DFT results

Formula; Space group; Case; Functional; Remark; Result; experimental value
Zn5Cu4; I4/mmm; at 8 gigapascals; r2SCAN; -; change in volume -5.296 %; -
SnPt2Se6; P-3m1; +0.5% isotropic strain within the (0001) plane; r²SCAN+D3(BJ)+SOC; -; volume 22.9 Å³ per atom; -
InB4P5; R3m; -; PBEsol; -; lowest optical phonon at the zone centre (negative if imaginary) 31.27 cm⁻¹; -
LaZn3Si; I4mm; -; PET-OMat-S (machine-learned potential); -; "elastic constant C44 64.53 GPa; Poisson's ratio (Hill average) 0.223; longitudinal speed of sound in a polycrystal 4.815 km/s; transverse speed of sound in a polycrystal 2.876 km/s; elastic Debye temperature 354.4 K"; -
CaAgO2; P4/mmm; -; LDA; -; density of states within about 0.2 eV of the Fermi level 0.147 states/eV per atom; -
Ti3Zn2Cd; Cmmm; -; PBEsol+SOC; -; net moment 0.28 μB per atom; -
Sc4AuZn3; P4/mmm; -; PBEsol; -; lowest optical phonon at the zone centre (negative if imaginary) 26.70 cm⁻¹; -
HfZr2S2Se4; P3m1; at 3 GPa; HISS; -; calculated smallest direct gap 2.005 eV; -
ZrTi2Ag3Zn3In3; Cmm2; -; PBEsol; -; mean distance from Zr to its 12 nearest neighbours 2.957 Å; -
BaVN3; Cmcm; -; HSE06; -; volume 15.4 Å³ per atom; -
ordered MgS0.5Se0.5; R-3m; -2% isotropic strain within the (0001) plane; r2SCAN; -; "lattice constant a 3.693 Å; lattice constant c 18.66 Å; density 3.610 g/cm³; mean distance to the nearest neighbour 2.621 Å; shortest distance from S to its first shell of neighbours 2.604 Å; longest distance from S to its first shell of neighbours 2.604 Å"; -
KClF6; R-3; under uniaxial strain of +0.75% in the [11-20] direction; PBEsol; -; "lowest optical phonon at the zone centre (negative if imaginary) 36.82 cm⁻¹; mean electronic relative permittivity 2.441; long-wavelength refractive index (mean over directions) 1.562"; -
ordered Cd0.5Zn0.5Se0.75Te0.25; Cm; -; HSEsol; -; calculated band gap 1.65 eV; -
Y2GaAlN4; P3m1; -; HSE06; -; calculated band gap 2.57 eV; -
Sc3C2; R-3m; -; PBEsol; -; volume 16.3 Å³ per atom; -
TaSi2; P4/nmm; on the lattice of TaGe2; r2SCAN; -; "resistivity from phonons at 300 K (in the basal plane) 38.14 μΩ cm; resistivity from phonons at 300 K (along c) 68.70 μΩ cm; electron-phonon coupling constant λ 0.784; electrons' mean free path at 300 K 3.860 nm"; unstrained TaSi2 (CrSi2 type, P6222): resistivity = 40.1 μΩ cm (single crystal, in the basal plane, 298 K), resistivity = 20.2 μΩ cm (single crystal, along c, 298 K)
rhombohedral perovskite lanthanum aluminum oxide; -; +0.75% shear deformation between [1-100] and [11-20]; PET-MAD-S 1.6 (machine-learned potential); -; "energy relative to the unstrained cell 0.262 meV/atom; shear stress 1.017 GPa"; -
Ta3WN4; P-6m2; -; PBEsol; -; "elastic constant C33 811.1 GPa; elastic constant C44 201.3 GPa; highest zone-centre vibration of the computed cell 617.5 cm⁻¹; Poisson's ratio (Hill average) 0.247; longitudinal speed of sound in a polycrystal 6.604 km/s; transverse speed of sound in a polycrystal 3.827 km/s"; -
Ir2AuZn3; P4/mmm; -; PET-OMAD-S (machine-learned potential); -; "elastic constant C44 86.35 GPa; Poisson's ratio (Hill average) 0.346"; -
Ti3Pt4; I4/mmm; -; r2SCAN; without LO-TO splitting; top optical phonon 277 cm⁻¹; -
Sr2GeO4; P21/c; -; r2SCAN; -; calculated smallest direct gap 4.497 eV; -
ordered Sr0.5Ca1.5Pt2Ga; C2; -; r2SCAN; -; "density 8.596 g/cm³; mean distance to the nearest neighbour 2.753 Å; lattice constant a 7.090 Å; lattice constant b 9.062 Å; lattice constant c 7.084 Å; β of the conventional cell 106.8 °"; -
dicalcium nitride hydride (Ca2NH); P-3m1; -; HISS+SOC; -; calculated band gap 2.96 eV; -
Cs2KYNb2O8; P3m1; -; PBEsol; -; volume 19.2 Å³ per atom; -
Zn2MgO3; P-3m1; -; HSE06; -; "density 5.827 g/cm³; mean distance to the nearest neighbour 2.121 Å; lattice constant a 3.012 Å; lattice constant c 7.364 Å; mean distance from the Zn site to its 6 nearest neighbours 2.142 Å"; -
W5Ag; Cmmm; +1% isotropic strain within the (001) plane; EAM (force field); -; "energy relative to the unstrained cell 4.477 meV/atom; mean in-plane stress, positive in tension 4.285 GPa"; -
ordered Sn0.6Si0.2Ge0.2; R3m; -; optPBE-vdW; -; energy of formation 0.10 eV per atom; -
ZnIn2S2Se2; P1; -; SCAN0; -; calculated smallest direct gap 3.056 eV; -
omega-zirconium; P6/mmm; -; r2SCAN; -; lowest optical phonon at the zone centre (negative if imaginary) 89.39 cm⁻¹; -
NbCoPd; Imm2; -; r²SCAN+rVV10; -; energy of formation -0.09 eV per atom; -
Zn5Ag; P4/mmm; -; LDA; -; volume 13.4 Å³ per atom; -
HfTaMo2; P4/mmm; -; HISS+SOC; -; volume 17.3 Å³ per atom; -